Calculated properties

| Compound | Symmetry | System | Functional | Remark | Result |
|---|---|---|---|---|---|
| diamond cubic Si | Fd-3m | Fe on Si's site, net spin 4 μB at charge 0 and 5 μB at charge -1 | HISS | the spin is unsure; such values missed their lab check | vertical photoluminescence energy for electron capture at charge 0 0.84 eV; vertical electron photoionization energy of the defect in charge state -1 1.01 eV; E_em^vert (h⁺ capture, initial q = -1) 0.41 eV; vertical photoionization energy for hole emission from charge state 0 0.58 eV |
| an adlayer of SiF on Si-terminated NbSi2(10-12) | - | 1.53 nm² cell | RPBE//rev-vdW-DF2 | not checked against measurements | mean formation energy per adsorbate at 0.7 per nm², referenced to HF(g), SiH4(g) and H2(g) -1.48 eV; mean formation energy per adsorbate at 2.0 per nm², referenced to HF(g), SiH4(g) and H2(g) -1.46 eV; mean formation energy per adsorbate at 3.9 per nm², referenced to HF(g), SiH4(g) and H2(g) -1.41 eV; mean formation energy per adsorbate at 7.8 per nm², referenced to HF(g), SiH4(g) and H2(g) -1.14 eV; mean formation energy per adsorbate at 9.8 per nm², referenced to HF(g), SiH4(g) and H2(g) -0.94 eV |
| interstitial H2 molecule in a-InGaO with In:Ga = 1:1 | - | avg. of sites next to voids, E_C − E_F = 0, ref. H2(g) | DFT-r2SCAN | a learned potential made the glass; not checked against measurements | defect formation energy ΔE_f (charge state 0, H2 not dissociated) 0.19 eV |
| reaction Ti(N(CH3)2)2Cl2(g) + 11/6 [AlCl3]2(g) + 9/2 H2(g) → Al3Ti(s) + 2/3 AlCl3(g) + 2 CH3NCH2(g) + 11 HCl(g) | - | - | CCSD(T) with measured sublimation enthalpies and rev-vdW-DF2's formation energy of the solid | - | reaction enthalpy at 298 K 15.84 eV |
| Al2O3 (amorphous, 7.2 surface OH per nm²) | - | F atom (bonded to Hf, and to Al of the surface) of intact adsorbed HfF4, surface coverage 0.90 nm⁻² | PBEsol ΔSCF on r2SCAN+rVV10 geometries | not checked against measurements; one small patch, and a learned potential made the glass; the surface is metastable, as it has a lower form; a bond of the surface opens | ΔBE(F 1s) vs. F bonded to Hf in HfF4(g) -2.42 eV |
| CCCO/Ru(10-15) | - | - | RPBE//rev-vdW-DF2 | the same calculation in rev-vdW-DF2 missed its lab check | formation energy referenced to gas-phase CH4, H2O and H2 4.57 eV |
| a-Ga2O3 | - | O atom (neighbours Ga at 1.89 Å (which has 4 O), Ga at 1.89 Å (4 O), Ga at 1.90 Å (3 O); 2.52 Å from the defect) at an O vacancy holding one H (charge 0; as H on metal; the missing O was bonded to 3 Ga; nearest metals Ga at 1.7 Å, Ga at 1.9 Å, Ga at 2.5 Å, Ga at 3.3 Å and Ga at 3.3 Å) | DFT-r2SCAN | a learned potential made the glass; this form is never the stable one in HSE06 | s-orbital spin population in the atom's PAW sphere 0.007 electrons; atomic p spin population (PAW sphere) 0.044 electrons |
| gas-phase reaction HfCp2Cl2 + Si(OH)2(OSiH3)2 → Hf(OSi(OH)(OSiH3)2)CpCl2 + CpH | - | second reactant: a molecular model of a geminal silanol; surface modeled: silica | PW6B95-D3(BJ)//ωB97X-D3(BJ) | not checked against measurements | H(TS) − H(separated reactants) at 298 K on the singlet (S = 0) surface 39.4 kJ/mol |
| bixbyite In2O3 | - | native O interstitial (O_i), charge +1, spin 1/2, about C1 symmetry, nucleus: In with 6 O at 2.12 to 2.24 Å, 4.62 Å from the atom with the most spin | DD-PBE0 on HSE06 geometries | the isotropic part lacks core polarization | A_iso(¹¹⁵In) -6.22 MHz; anisotropic ¹¹⁵In hyperfine interaction constant b (A∥ = a + 2b) 0.18 MHz |
| beta-N4Si3 | - | substitutional Bi impurity at the Si site (Bi_Si), most favourable atomic arrangement for each defect charge | DFT-HSE06 | not checked against measurements | relaxation volume for q = -2, E_F at the VBM 11.6 Å3; defect relaxation volume in charge state -2 at E_F = E_CBM 7.2 Å3 |
| clean (110) surface of molybdenum | - | Cl atom (in Cl3Ta; bonded to Ta, and to Mo of the surface) of reacted TaCl5 (split into Cl3Ta (on Mo) and 2 × Cl (on Mo)), surface coverage 0.89 nm⁻² | r2SCAN+rVV10 | other products may be lower | bonded Cl–Ta distance 2.37 Å; Cl–Mo bond length to the surface 2.56 Å; height along the surface normal, measured from the adsorbate-free slab's topmost heavy atom 2.7 Å |
| rutile TiO2 with 2 Ti replaced by Sb and 2 O by N in a supercell of 8 formula units | - | lowest-energy configuration found, zero stress, space group Imm2, ideal rutile axes a ≤ b | PBEsol on r2SCAN+rVV10 geometries | this method missed its lab check | electronic dielectric constant along a 6.99; ion-clamped dielectric constant along b 6.99; electronic (ion-clamped) permittivity along c 8.15 |